Simulation summary

formula & space group & system & method & remark & bulk modulus B0 [GPa] \\
\hline
Zr2PdPtGe2 & Pmc21 & - & MACE-MPA-0 (machine-learned potential) & - & 162 \\
BiAlCl₆ & R-3 & - & vdW-DF-cx & - & 37 \\
CrFe₂Ni₅ & I4/mmm & - & SevenNet-0 (machine-learned potential) & - & 157 \\
LuI₃O₉ & P2₁/c & using the EuI₃O₉ cell parameters & CHGNet 0.3.0 (machine-learned potential) & - & 17 \\
CoCN2 & P63/mmc & - & r2SCAN & - & 177 \\
LaCu₂O₄ & I4₁/a & - & MACE-MPA-0 (machine-learned potential) & - & 136 \\
KTlCl₂ & R-3m & - & N12 & - & 18 \\
NbNiMo₄ & Cmmm & - & HSE06 & - & 239 \\
Cs2InCl5 & P4/mmm & - & SevenNet-l3i5 (machine-learned potential) & - & 9 \\
SrAu₃Sn & P4/nmm & - & PBEsol & - & 74 \\
Li₄MnPd₅ & P4/mmm & - & PBEsol & not the ground state & 95 \\
ZrCo₅ & Cmmm & - & EAM (force field) & - & 171 \\
HgZn₂Te₃ & Cm & ordered variant in Cm & PET-OMat-S (machine-learned potential) & - & 38 \\
CaIn & Pm-3m & using the CaLi cell parameters & PBEsol & - & 23 \\
Fe₂PdB₂ & P4/mbm & - & SevenNet-0 (machine-learned potential) & doubtful: it relaxed to a cell whose proportions differ from the given one's by over 8% & 193 \\
Hf4Ru5Zn & P4/mmm & - & MACE-MPA-0 (machine-learned potential) & - & 197 \\